First-principles data

In experiments on ZrC (Fm-3m), the formation enthalpy is -48.5 kcal/mol, or -1.05 eV/atom (298 K). r²SCAN predicts that rock-salt ZrC in Fm-3m has a ΔH$_f$ of -1.00 eV/atom. G0W0@HSE06 with spin-orbit coupling gives AgCd$_2$AlS$_4$ in I-42m an E$_{inv}$ (G0W0, negative for inverted bands) of 3.03 eV and a class margin from G₀W₀ quasiparticle energies of 3.03 eV. Experiment gives BeF2 (amorphous) a density of 1.986 g/cm³ (298 K). Experiment gives BeF2 (phase not stated) a cohesive energy of 359.4 kcal/mol. r²SCAN gives alpha-quartz-type BeF$_2$ a ρ of 2.40 g/cm^3, a formation energy ΔE$_{cp}$ relative to the most competing phases of -2038 meV per atom and an atomisation energy per atom of 5.36 eV/atom. r²SCAN predicts that CaAu3Ga2 in Pnma (no spin) has a ΔH$_f$ of -0.53 eV/atom. r²SCAN+rVV10 gives GdOCl in P4/nmm a theoretical band-gap energy of 4.43 eV. r²SCAN gives AgCr$_5$S$_8$ in Cm an incompressibility of 51 GPa. r²SCAN predicts that BaRh$_{12}$B$_6$ in R-3m has a volume of 12.8 Å3/atom. r²SCAN gives W$_2$Al(210) in P4$_2$/mnm a specific surface energy of 2.86 J/m^2. r²SCAN gives GaGeO$_3$ in P-31m a ρ of 5.08 g/cm^3, a formation energy ΔE$_{cp}$ relative to the most competing phases of 44 meV per atom and an atomisation energy per atom of 4.87 eV/atom. r²SCAN+rVV10 predicts that In$_2$AlAsS$_3$ in Cm has a ΔH$_f$ of -0.72 eV/atom. r²SCAN gives Sr$_2$MgH$_6$(01-11) in P-3m1 a specific surface energy of 0.53 J/m^2. r²SCAN predicts that a (010)-oriented surface of SrLaMgRuO6 in Pc has a specific surface energy of 1.44 J/m^2.